Computed values

With DFT (r2SCAN), we obtain for fcc Ir Σ5 (210)[001] symmetric tilt grain boundary with S segregant (replacing Ir, 1.21 solute atoms per nm²) a shortest S–Ir interatomic distance of 2.21 Å, a sulfur solute charge by Bader partitioning of -0.23 e and an expansion normal to the boundary relative to the clean boundary of -0.02 Å.